Calculated properties

DFT (r2SCAN) gives Sb at the Pb position (site 1 of 3) in trigonal Pb6S2Se3Te in P-3m1 (1 of 24 replaced) a cell length a of 4.371 angstrom, a cell length c of 21.35 angstrom, an average distance from the dopant site to its 6 nearest neighbors of 2.915 angstrom and a volume change per atom of 0.316 %.
DFT (r2SCAN) gives Pb substituting for In (4-fold site) in MgLa2Zn4In3 in C222 (1 in 9) a cell length a of 6.363 angstrom, a lattice parameter b of 6.367 angstrom, a cell length c of 11.31 angstrom, an average distance from the dopant site to its 4 nearest neighbors of 2.810 angstrom and a volume change per atom of 0.505 %.
DFT (r2SCAN) gives Al at the Fe position in cubic FeIr3 in Pm-3m (1 of 8 replaced) a cell length a of 3.812 angstrom, an average distance from the dopant site to its 12 nearest neighbors of 2.710 angstrom and a volume change per atom of 0.086 %.
DFT-PBEsol gives monoclinic BaNSnSr2 in P2/m a cell length a of 5.240 angstrom, a lattice parameter b of 5.242 angstrom and a cell length c of 5.282 angstrom.